compound	space group	system	functional	remark	equilibrium activation energy of diffusion by vacancies, from its most stable site [eV]
cubic Ag	Fm-3m	Fe impurity	RPBE on r²SCAN geometries	the same calculation in r2SCAN missed its lab check on differences between solutes	1.29
hexagonal Hf	P6_3/mmc	Li impurity	r2SCAN	this method missed its lab check on differences between solutes	3.43
Al	Fm-3m	dissolved Cd	optB86b-vdW on r²SCAN geometries	the same calculation in r2SCAN missed its lab check on differences between solutes	0.99